Task: estimate the r2SCAN0 result for Al15AsBeHf7O40 (P1).
Answer: energy of formation -3.31 eV per atom

Q: What does r2SCAN meta-GGA give for KLi2NbS4 (I-42m)?
A: The theoretical band gap is 2.45 eV.